| Formula | Symmetry | Case | Functional | Remark | Result |
|---|---|---|---|---|---|
| zinc-blende CdTe | F-43m | As on Te's site next to P on Te's site, charge +1, Cs symmetry, atom: the defect's P, with 1 As and 3 Cd as neighbours | r2SCAN meta-GGA | - | on-site force constant (stiffest axis, with all other atoms held) 11.6 eV/Å²; on-site force constant (middle axis, with all other atoms held) 8.23 eV/Å²; on-site force constant (softest axis, with all other atoms held) 5.72 eV/Å² |
| clean (100) surface of cubic TaN after uptake of 2.6 H atoms/nm² | - | reaction 1/2 H2(g) → H(surface), in-plane supercell area: 0.77 nm2 | rev-vdW-DF2//r2SCAN+rVV10 | not checked against measurements; r2SCAN+rVV10's magnetism here may be an artefact; the starting surface has a lower form | mean reaction energy (from zero up to this coverage) -0.31 eV; mean reaction energy (from 1.3 per nm² up to this coverage) -0.29 eV |
| protonolysis reaction HfI4(g) + HCOOH(g) → Hf(HCOO)I3(g) + HI(g) | - | - | ωB97X-D3(BJ) | - | reaction entropy at 298 K and 1 bar -1.1 J/(mol K); zero-point contribution to the reaction enthalpy -13.7 kJ/mol |
| amorphous In-Ga-Zn oxide (In:Ga:Zn = 3:1:2) | - | nearest metal to an H on metal at an O vacancy holding one H (charge -1; with two electrons trapped on metals) | LAK on r2SCAN geometries | such values missed their lab check; a learned potential made the glass; most sites may ionize in a larger cell; most sites are probably less stable than at charge +1 | size of the quadrupole coupling C_Q of ⁷¹Ga (highest of 4 sites where that is Ga) 27.2 MHz; scatter (1σ) of the size of the quadrupole coupling C_Q of ⁷¹Ga (over 4 sites where that is Ga) 3.0 MHz |